DFT results

According to PBEsol, L12 Au₃Ni (P = 6 GPa) has a lowest optical phonon at the zone centre (negative if imaginary) of 99.50 cm⁻¹.
At the MACE-MPA-0 (machine-learned potential) level, tetragonal RhCuAl₂ in P4mm shows a lowest optical phonon at the zone centre (negative if imaginary) of 111.5 cm⁻¹.
According to PBEsol, monoclinic ordered Sc₀.₇₅Ga₀.₂₅N in C2/m (same cell size and shape as Sc₃InN₄) has a lowest optical phonon at the zone centre (negative if imaginary) of 76.93 cm⁻¹.
At the SevenNet-0 (machine-learned potential) level, tetragonal ordered SrZr₀.₅Ti₀.₅O₃ in P4/mmm shows a lowest optical phonon at the zone centre (negative if imaginary) of -239.2 cm⁻¹.
At the rev-vdW-DF2 level, hexagonal B₂NSb in P-6m2 shows a lowest optical phonon at the zone centre (negative if imaginary) of -324.4 cm⁻¹.
According to rigid-ion Morse (force field), orthorhombic ordered Sn₀.₅Ge₀.₅O₂ in Cmmm (ε_biax = +2% in the (001) plane) has a lowest optical phonon at the zone centre (negative if imaginary) of 169.8 cm⁻¹.
At the r²SCAN level, cubic TiTaRuCu in F-43m shows a lowest optical phonon at the zone centre (negative if imaginary) of 128.2 cm⁻¹.
At the MACE-MPA-0 (machine-learned potential) level, tetragonal SiZr₂NbO₈ in P-4m2 shows a lowest optical phonon at the zone centre (negative if imaginary) of -178.8 cm⁻¹.
According to PET-OMAD-S (machine-learned potential), tetragonal Hf₃Zr₃WN₇ in I4mm has a lowest optical phonon at the zone centre (negative if imaginary) of 44.67 cm⁻¹.
At the LDA level, rhombohedral ordered AlAs₀.₅Sb₀.₅ in R3m shows a lowest optical phonon at the zone centre (negative if imaginary) of 58.99 cm⁻¹.
According to PET-MAD-S 1.6 (machine-learned potential), hexagonal KCo₂In₉ in P6/mmm (P = 1 GPa) has a lowest optical phonon at the zone centre (negative if imaginary) of 17.92 cm⁻¹.
At the MACE-MPA-0 (machine-learned potential) level, orthorhombic Ni₂InBi in Immm shows a lowest optical phonon at the zone centre (negative if imaginary) of -56.59 cm⁻¹.
According to MACE-MPA-0 (machine-learned potential), Mg2Zn3O5 in Imm2 has a lowest optical phonon at the zone centre (negative if imaginary) of 83.37 cm⁻¹.
At the SevenNet-0 (machine-learned potential) level, rhombohedral ScHfC₂ in R-3m shows a lowest optical phonon at the zone centre (negative if imaginary) of 173.1 cm⁻¹.
At the PBEsol level, orthorhombic ordered Ga₁.₅Al₀.₅NP in Cmm2 shows a lowest optical phonon at the zone centre (negative if imaginary) of 121.3 cm⁻¹.
According to MACE-MPA-0 (machine-learned potential), rhombohedral ordered Ga₀.₅Al₀.₅P₀.₅Sb₀.₅ in R3m has a lowest optical phonon at the zone centre (negative if imaginary) of 70.62 cm⁻¹.
At the PET-OMat-S (machine-learned potential) level, Ag3SiP7 in P21/m shows a lowest optical phonon at the zone centre (negative if imaginary) of 54.43 cm⁻¹.
At the EAM (force field) level, CsCl-type TiFe (ε_biax = +3.6% in the (001) plane) shows a lowest optical phonon at the zone centre (negative if imaginary) of 235.6 cm⁻¹.
According to AM05, rock-salt BaS in Fm-3m (+2% strain applied along the [110] axis) has a lowest optical phonon at the zone centre (negative if imaginary) of 142.4 cm⁻¹.
At the MACE-MPA-0 (machine-learned potential) level, Sr2LaNbO6 in I4/m shows a lowest optical phonon at the zone centre (negative if imaginary) of -128.6 cm⁻¹.
At the MACE-MPA-0 (machine-learned potential) level, rhombohedral ordered Sc₀.₅In₀.₅N in R-3m (ε_biax = +2% in the (0001) plane) shows a lowest optical phonon at the zone centre (negative if imaginary) of 82.87 cm⁻¹.
At the PET-OMAD-S (machine-learned potential) level, CsRbZrBr3I3 in C2 shows a lowest optical phonon at the zone centre (negative if imaginary) of 16.90 cm⁻¹.
At the SevenNet-l3i5 (machine-learned potential) level, Ag2CuAl in Pmm2 shows a lowest optical phonon at the zone centre (negative if imaginary) of 62.52 cm⁻¹.
According to PBEsol, rhombohedral ordered Zr₀.₅Ti₀.₅O₂ in R-3m has a lowest optical phonon at the zone centre (negative if imaginary) of -181.3 cm⁻¹, a mean electronic relative permittivity of 7.888 and a long-wavelength refractive index (mean over directions) of 2.808. As measured, Zr0.5Ti0.5O2 (Pbcn) has a refractive index of 2.2 (film, at 500 nm).
According to PET-OMAD-S (machine-learned potential), Mo2HfCN2 in P3m1 has a lowest optical phonon at the zone centre (negative if imaginary) of 102.2 cm⁻¹.
According to PBE, trigonal IrCu₂ in P-3m1 has a lowest optical phonon at the zone centre (negative if imaginary) of 85.95 cm⁻¹.
At the MACE-MPA-0 (machine-learned potential) level, orthorhombic Li₃RuC₄ in Immm (remark: doubtful: it relaxed to a cell whose proportions differ from the given one's by over 8%) shows a lowest optical phonon at the zone centre (negative if imaginary) of -71.42 cm⁻¹.
According to PBE, orthorhombic TiSi in Cmmm has a lowest optical phonon at the zone centre (negative if imaginary) of 130.1 cm⁻¹.
At the PET-OMAD-S (machine-learned potential) level, Ba2InTaO6 in P4/mmm shows a lowest optical phonon at the zone centre (negative if imaginary) of -101.0 cm⁻¹.
According to MACE-MPA-0 (machine-learned potential), WZ GaAs (ε_biax = +1% in the (10-10) plane) has a lowest optical phonon at the zone centre (negative if imaginary) of 60.90 cm⁻¹.
At the PBE level, PbSi2 in I-4m2 shows a lowest optical phonon at the zone centre (negative if imaginary) of 39.71 cm⁻¹.
According to AM05, rhombohedral SiC in R-3m (+0.8% strain applied along the [11-20] axis) has a lowest optical phonon at the zone centre (negative if imaginary) of 192.6 cm⁻¹.